DFT results

compound	space group	functional	ΔEf [eV/atom]	measured
BaBeSiO₄	P6₃	r2SCAN+rVV10	-3.24	-
Be₆SiC₄	P4̄m2	r2SCAN meta-GGA	-0.19	-
AgSnF₅·H₂O	Pc	r2SCAN meta-GGA	-1.91	-
Mn2N3	Pbca	r2SCAN meta-GGA	0.03	-
Fe2ScSbS5	P1	r2SCAN+rVV10	-0.84	-
Sr₄Ca₄Ti₃Ge₅O₂₄	P1	r2SCAN meta-GGA	-2.84	-
Mn₂Ti₅N₈ (manganese titanium nitride)	I4/mmm	r2SCAN meta-GGA	-1.43	-
ZrO₂ (zirconium oxide)	Pbcn	r2SCAN+U	-3.80	ZrO2 (baddeleyite, P21/c): formation enthalpy = -258.2 kcal/mol